Within r²SCAN+rVV10, a short-circuited thin-film capacitor of (001)-oriented P4mm PbTiO3 contacted by the SrO planes of two SrMoO3(001) electrodes (17 cation planes thick, ending in TiO2, cubic perovskite SrMoO3 strained to fit the film, abrupt single-domain model, at the interface that the polarization points toward) (remark: not checked against measurements) is found to have a N_contacts/A for Ti(film)–Sr(electrode) of 26.6 per nm², a shortest distance from a film titanium atom to an electrode strontium atom of 3.35 Å, a mean contact distance d(Ti_film–Sr_electrode) of 3.35 Å, a N_contacts/A for Pb(film)–Sr(electrode) of 6.6 per nm², a shortest distance from a film lead atom to an electrode strontium atom of 3.85 Å and a mean contact distance d(Pb_film–Sr_electrode) of 3.85 Å.
a short-circuited thin-film capacitor of (001)-oriented P4mm BaTiO3 contacted by the SrO planes of two SrRuO3(001) electrodes (17 cation planes thick, ending in TiO2, cubic perovskite SrRuO3 strained to fit the film, abrupt single-domain model, at the interface that the polarization points toward) was studied in r²SCAN+rVV10 (remark: not checked against measurements), where its N_contacts/A for Ti(film)–Sr(electrode) equals 25.4 per nm², its shortest distance from a film titanium atom to an electrode strontium atom equals 3.40 Å, its mean contact distance d(Ti_film–Sr_electrode) equals 3.40 Å, its N_contacts/A for Ba(film)–Sr(electrode) equals 6.4 per nm², its shortest distance from a film barium atom to an electrode strontium atom equals 3.96 Å and its mean contact distance d(Ba_film–Sr_electrode) equals 3.96 Å.
a short-circuited thin-film capacitor of (001)-oriented P4mm BaTiO3 contacted by the SrO planes of two SrMoO3(001) electrodes (17 cation planes thick, ending in TiO2, cubic perovskite SrMoO3 strained to fit the film, abrupt single-domain model, at the interface that the polarization points away from) was studied in r²SCAN+rVV10 (remark: not checked against measurements), where its N_contacts/A for Ti(film)–Sr(electrode) equals 25.4 per nm², its shortest distance from a film titanium atom to an electrode strontium atom equals 3.37 Å, its mean contact distance d(Ti_film–Sr_electrode) equals 3.37 Å, its N_contacts/A for Ba(film)–Sr(electrode) equals 6.4 per nm², its shortest distance from a film barium atom to an electrode strontium atom equals 3.87 Å and its mean contact distance d(Ba_film–Sr_electrode) equals 3.87 Å.